Calculated properties

At the LDA level, a bilayer of α-In2Se3-type In2S3 (fourfold side down) sliding from AbBcA BcCaB to AbBcA CaAbC stacking (registry given bottom first, anions in caps) (remark: not checked against measurements; rough, as the gap is nearly or fully closed; a layer's own planes slip at some shifts, so it may keep its form only by symmetry) shows a change in the electrostatic potential step (vacuum above minus below) of -6.1 mV, a switchable 2D polarization (half the magnitude of the change in the vertical dipole per area) of 0.027 pC/m and a peak interlayer shear stress (out of AbBcA BcCaB stacking) of 426 MPa.

According to HSE06-D3(BJ) on r2SCAN+rVV10 geometries, a bilayer of MoSSe (S-Mo-Se from the bottom) on WSe2 sliding from AbA BaB to AbA CbC stacking (anion positions in capital letters, lowest plane first, strained to remove the lattice mismatch) (remark: not checked against measurements) has a change in the electrostatic potential step (vacuum above minus below) of -11.5 mV and a switchable 2D polarization (half the magnitude of the change in the vertical dipole per area) of 0.051 pC/m.